Calculated properties

LDA predicts that Ti₃ZrO₈ (C2/m) (external pressure of 6 GPa) has an average electron effective mass of 0.82 m_e.
LDA predicts that HgZnCd₂Mg₂Te₆ (C2) ((100) biaxial strain, ε = +0.5%) has an average electron effective mass of 0.08 m_e.
mBJ gives Hg₃S₂Se (R3) an average electron effective mass of 0.06 m_e.
PBEsol gives AlScN₂ (P3m1) an average electron effective mass of 1.03 m_e.
PBE gives SnPbGeSi3N8 (Pm) (+1% biaxial strain in the (001) plane) an average electron effective mass of 0.34 m_e.
PBE predicts that Na2Ca2AsSb (P4mm) (remark: doubtful) has an average electron effective mass of 0.48 m_e.
TPSS gives CdSiMoO₆ (P312) an average electron effective mass of 1.17 m_e.
vdW-DF-C09 predicts that K2SnBr6 (P21/c) has an average electron effective mass of 0.63 m_e.